Computed values

Task: estimate the r2SCAN+SOC result for Pb<sub>Mg</sub> in RhZrMg [P4/nmm] (1 in every 18 substituted) (remark: doubtful: it includes the strain energy of another functional's geometry).
Answer: substitution energy 0.40 eV

Task: estimate the GGA-PBEsol result for CdHg3S2TeSe [Imm2].
Answer: V/N 28.3 Å3/atom

Task: estimate the r²SCAN result for rock-salt HgS [Fm-3m].
Answer: average DOS within approximately ±0.4 eV of the Fermi level 0.387 states/eV per atom

Task: estimate the r²SCAN result for the (010) surface of Y2ScZr3N6 [C2/m] (14.7 Å film).
Answer: electron work function 2.79 eV

Q: What does HSE give for IrCuS<sub>2</sub> [C2/m]?
A: The theoretical lowest direct band-gap energy E<sub>dir</sub> is 1.802 eV.

Task: estimate the vdW-DF2 result for the (110) surface plane of Al<sub>2</sub>Cu<sub>2</sub>Co [I4mm] (8.4 Å thick film) (remark: doubtful: it includes the strain energy of another functional's geometry).
Answer: surface energy γ 0.84 J/m^2

Task: estimate the HSE result for neutral V<sub>Ru</sub> in RuMgCa<sub>2</sub>O<sub>6</sub> [C2/m] (simulation box of 40 atoms) (remark: doubtful: the average over energy may be far from the value at the Fermi level itself, and can even change the other way).
Answer: average DOS within approximately ±0.4 eV of the Fermi level 0.084 states/eV per atom

Task: estimate the HISS+SOC result for the (101) surface plane of Sc<sub>2</sub>As [P4/nmm] (13.9 Å thick film) (remark: doubtful: it includes the strain energy of another functional's geometry).
Answer: surface energy γ 1.63 J/m^2

Task: estimate the HSE result for ZnN<sub>6</sub> [C2].
Answer: V/N 14.9 Å3/atom

Q: What does LDA give for a sheet of PtSnTiS<sub>6</sub> [Cm] (2-layer-thick film)?
A: The theoretical energy gap is 0.80 eV.

Task: estimate the GGA-PBEsol result for the (010) surface plane of Pd<sub>4</sub>Pt<sub>5</sub> [Immm] (12.4 Å thick film).
Answer: surface energy γ 2.30 J/m^2

Q: What does r²SCAN give for SnRhZrLi [F-43m]?
A: The V/N is 16.7 Å3/atom.

Task: estimate the LDA result for a neutral H interstitial in SnSSe [R3m] (24-atom cell, from the pure elements).
Answer: defect formation enthalpy ΔH<sub>f</sub> -0.07 eV

Q: What does vdW-DF2 give for the (110) surface plane of InRh<sub>2</sub>Y<sub>3</sub> [P4/mmm] (9.5 Å thick film)?
A: The electron work function is 3.75 eV.

Q: What does HSE give for the (110) surface plane of Al<sub>2</sub>RhRu [Fm-3m] (6.3 Å thick film)?
A: The electron work function is 4.72 eV.

Task: estimate the HSE result for W<sub>Sb</sub> (site 2 of 2) in hexagonal GeSb<sub>4</sub>Te<sub>7</sub> [P-3m1] (1 in every 16 substituted) (remark: doubtful: it includes the strain energy of another functional's geometry).
Answer: substitution energy 1.21 eV

Task: estimate the r²SCAN result for Sn<sub>Pb</sub> (4-fold site) in Pb<sub>7</sub>F<sub>12</sub>Br<sub>2</sub> [P-6] (1 in every 14 substituted).
Answer: theoretical maximum gap around the Fermi energy 3.985 eV and theoretical electronic gap between occupied and empty levels 3.985 eV

Q: What does r2SCAN+D3(BJ)-ATM give for neutral V<sub>Sc</sub> in InSc<sub>3</sub>S [Pm-3m] (simulation box of 40 atoms)?
A: The average DOS within approximately ±0.4 eV of the Fermi level is 0.554 states/eV per atom.

Q: What does LDA give for the (110) surface plane of ZnNiTi<sub>4</sub> [P4/mmm] (8.4 Å thick film)?
A: The electron work function is 3.61 eV.

Q: What does BEEF-vdW give for the (100) surface plane of Sn<sub>2</sub>RhLa [Cmcm] (11.3 Å thick film)?
A: The electron work function is 3.94 eV.

Q: What does PET-OMat-S (machine-learned potential) give for In substituting for Ge in CaRh6Ge3Sb [P-6m2] (1 in 9)?
A: The substitution energy is 1.08 eV.

Q: What does MACE-MPA-0 (machine-learned potential) give for PdBaGe<sub>2</sub> [R-3m]?
A: The bulk modulus is 61 GPa.

Q: What does r²SCAN give for C<sub>S</sub> in Cu<sub>3</sub>AsS<sub>4</sub> [P-43m] (1 in every 16 substituted)?
A: The average DOS within approximately ±0.4 eV of the Fermi level is 0.383 states/eV per atom.

Q: What does rev-vdW-DF2 give for SSb₂SeTe [Pm]?
A: The V/N is 28.1 Å3/atom.